First-principles data

[r²SCAN+D3(BJ)-ATM] In4SnSe4 (#205): E_f = -0.61 eV/atom
[SevenNet-0 (machine-learned potential)] Pt7In3 (#12), -0.8% uniaxial strain along [010]: cell volume per atom = 17.0 Å³/atom